Sr6SnPbO2 (space group Fm-3m) by PBE => volume 27.9 Å³/atom